First-principles data

| Formula | System | Functional | Remark | Substrate work function before coating [eV] |
|---|---|---|---|---|
| clean Al(111) | ordered monolayer of the thiol C11H24S (R-SH → RS* + ½ H2, R = undecyl), 4.84 molecules per nm², 1 per cell | BEEF-vdW on rev-vdW-DF2 geometries | not checked against measurements | 4.32 |